DFT results

Q: What does ωB97M-V//ωB97X-D3(BJ) give for the gas-phase reaction e + MoOBr2 → MoOBr + Br⁺ + 2e (remark: not checked against measurements)?
A: The 0 K thermochemical threshold energy is 15.44 eV.

Task: estimate the ωB97M-V//ωB97X-D3(BJ) result for the gas-phase dissociative ionization e⁻ + Ti(vinyl)Cl3 → Ti(vinyl)Cl2⁺ + Cl + 2 e⁻ (remark: not checked against measurements).
Answer: 0 K thermochemical threshold energy 11.82 eV

Task: estimate the r2SCAN-D4//ωB97X-D3(BJ) result for electron-impact dissociative attachment of CrOCl2 gas forming CrCl2 and O⁻ (remark: not checked against measurements).
Answer: 0 K thermochemical threshold energy 3.76 eV

Task: estimate the ωB97M-V//ωB97X-D3(BJ) result for the gas-phase dissociative ionization e⁻ + TaCl4(NHtBu) → TaCl3(NHtBu) + Cl⁺ + 2 e⁻ (remark: not checked against measurements).
Answer: 0 K thermochemical threshold energy 16.63 eV

Q: What does PBE0-D3(BJ)//ωB97X-D3(BJ) give for the gas-phase dissociative electron attachment e⁻ + MoO2Cl2(OMe2) → MoO2Cl(OMe2) + Cl⁻ (remark: not checked against measurements)?
A: The 0 K thermochemical threshold energy is -0.03 eV.

Task: estimate the PBE0-D3(BJ)//ωB97X-D3(BJ) result for the gas-phase ion-pair formation e⁻ + HfBr(NMe2) → HfBr⁺ + NMe2⁻ + e⁻ (remark: not checked against measurements; the spin-orbit correction may lower a closed shell slightly too much).
Answer: 0 K thermochemical threshold energy 10.53 eV

Q: What does PBE0-D3(BJ)//ωB97X-D3(BJ) give for electron-impact ion-pair formation from gas-phase W(PH3) giving PH3⁺ + W⁻ (remark: not checked against measurements; includes a large, rough spin-orbit shift; a ground state's spin is unsure; the neutral has a lower form)?
A: The 0 K thermochemical threshold energy is 9.64 eV.

Task: estimate the ωB97M-V//ωB97X-D3(BJ) result for the gas-phase dissociative electron attachment e⁻ + RuF3Cl → RuF3 + Cl⁻ (remark: not checked against measurements; a ground state's spin is unsure).
Answer: 0 K thermochemical threshold energy -1.38 eV